Calculated properties

r²SCAN+rVV10 run on clean Si0.5Ge0.5(001)-2×1, reaction SiH3CH3(g) → SiH2CH3* + H* (dissociative adsorption) at the two atoms of one dimer (bare Si and bare Si), 2.46 nm² cell (remark: one random arrangement of the alloy) finished: product-state bond length of the newly formed Si–Si bond = 2.34 Å, bond distance of the new H-Si bond in the product state = 1.49 Å
r²SCAN+rVV10 run on layer-ordered wurtzite AlN with Sc on 33.3% of cation sites, all in every second (0001) cation layer, no external stress, supercell composition Al32Sc16N48 finished: effective coordination number of Sc = 3.9, mean bond length at Sc sites = 2.044 Å, effective coordination number of Al = 4.0, mean bond length at Al sites = 1.919 Å, effective coordination number of N = 3.8, mean bond length at N sites = 1.950 Å